Computed values

According to r²SCAN, F1 Mn1 P1 (P-1) has a vibrational Helmholtz energy A_vib at 50 K of 43 meV per atom, a vibrational Helmholtz energy A_vib at 100 K of 40 meV per atom, a vibrational Helmholtz energy A_vib at 200 K of 27 meV per atom, a vibrational Helmholtz energy A_vib at 298 K of 3 meV per atom, a vibrational Helmholtz energy A_vib at 600 K of -109 meV per atom and a vibrational Helmholtz energy A_vib at 1000 K of -316 meV per atom.
According to r2SCAN+rVV10, Bi3 S2 Te1 (P-3m1) has a vibrational Helmholtz energy A_vib at 50 K of 19 meV per atom, a vibrational Helmholtz energy A_vib at 100 K of 10 meV per atom, a vibrational Helmholtz energy A_vib at 200 K of -20 meV per atom, a vibrational Helmholtz energy A_vib at 298 K of -62 meV per atom, a vibrational Helmholtz energy A_vib at 600 K of -236 meV per atom and a vibrational Helmholtz energy A_vib at 1000 K of -525 meV per atom.
According to r2SCAN+rVV10, Sr3TaP3O (Pnma) has a vibrational Helmholtz energy A_vib at 50 K of 39 meV per atom, a vibrational Helmholtz energy A_vib at 100 K of 35 meV per atom, a vibrational Helmholtz energy A_vib at 200 K of 18 meV per atom, a vibrational Helmholtz energy A_vib at 298 K of -10 meV per atom, a vibrational Helmholtz energy A_vib at 600 K of -136 meV per atom and a vibrational Helmholtz energy A_vib at 1000 K of -361 meV per atom.
According to r2SCAN+U, B2 Ge1 Mn1 O6 (R-3) has a vibrational Helmholtz energy A_vib at 50 K of 103 meV per atom, a vibrational Helmholtz energy A_vib at 100 K of 103 meV per atom, a vibrational Helmholtz energy A_vib at 200 K of 97 meV per atom, a vibrational Helmholtz energy A_vib at 298 K of 87 meV per atom, a vibrational Helmholtz energy A_vib at 600 K of 25 meV per atom and a vibrational Helmholtz energy A_vib at 1000 K of -106 meV per atom.